Simulation summary

clean Cu(111), reaction Ru(tmm)(CO)3 → Ru(tmm)(CO)2* + CO* (Ru(tmm)(CO)3 = tricarbonyl(trimethylenemethane)ruthenium) at a full inhibitor layer of 2,2,6,6-tetramethyl-3,5-heptanedione (enol) (bound by Hthd → C11H19O2* + ½ H2; 1.3 per nm²), 1.48 nm² supercell by r²SCAN+rVV10 (remark: not checked against measurements; the inhibitors move aside, over an unknown barrier; the top may be a constrained point on the way into the layer) → shift of the transition-state energy by the inhibitor, inhibited less uninhibited surface, each at its best site 0.57 eV